Simulation summary

Crystal, System, Method, Remark, Result
isolated neutral H–Rb diatomic system, "lowest state found, E_int/V_nn, with V_nn the nuclear repulsion energy", scalar-relativistic r2SCAN, not checked against measurements, screening function χ at an internuclear separation of 0.25 Å 0.228; screening function χ at an internuclear separation of 0.3 Å 0.185; screening function χ at an internuclear separation of 0.35 Å 0.155; screening function χ at an internuclear separation of 0.4 Å 0.132; screening function χ at an internuclear separation of 0.45 Å 0.113; screening function χ at an internuclear separation of 0.5 Å 0.0972
amorphous In-Zn oxide (In:Zn = 1:2), "O atom (neighbours Zn at 1.93 Å (which has 3 O), Zn at 1.96 Å (4 O), Zn at 1.98 Å (4 O), In at 2.35 Å (6 O); 2.64 Å from the defect) at interstitial H (charge 0; as H on metal; nearest metals Zn at 1.8 Å, Zn at 1.8 Å, In at 3.0 Å, In at 3.1 Å and Zn at 3.2 Å)", LAK on r2SCAN geometries, a learned potential made the glass; the structure isn't a minimum in HSE06; this form is never the stable one in HSE06, oxygen-17 isotropic hyperfine coupling (HFC) -21.2 MHz; oxygen-17 principal hyperfine parameter A of smallest magnitude -6.6 MHz; ¹⁷O hyperfine coupling A_yy (intermediate-magnitude principal value) -6.9 MHz; principal value of A(¹⁷O) with the largest magnitude -50.1 MHz
polar orthorhombic (Pca21) HfO2 with Pr on 6.25% of the cation sites and compensating vacancies on 1.56% of the O sites, "cell and ions relaxed to zero stress, single Hf30Pr2O63 SQS cell", r2SCAN, not checked against measurements, one third of the trace of the optical dielectric tensor 4.68
fluorinated monoclinic HfO2(-111) with 18.3 × 10¹⁴ F atoms/cm², "one impact of a neutral 15 eV Ar atom, incident along the normal, aimed at a point 0.1 Å from the middle of the widest gap between the top atoms, on a line that passes 1.73 Å from F 1.0 Å above the top and 1.85 Å from F 0.3 Å above the top, slab at 0 K", r2SCAN molecular dynamics, "not checked against measurements; one trajectory, not a mean", "number of the slab's bonds left broken (between the atoms that remain, after relaxing) 1; number of new bonds in the slab (between the atoms that remain, after relaxing) 0.00"